First-principles data

PBE+U predicts that Ca5V4NiO15 [P-3m1] has a ΔE_f of -2.67 eV/atom.
DFT-PBEsol gives La2PdPtSi4 [Amm2] a ΔE_f of -0.83 eV/atom.
DFT (LDA) gives ThIrGa [P-62m] (remark: doubtful: it includes the strain energy of another functional's geometry) a ΔE_f of -0.91 eV/atom.
DFT-PBE gives cubic CsGeI3 (remark: doubtful: it includes the strain energy of another functional's geometry) a ΔE_f of -0.93 eV/atom.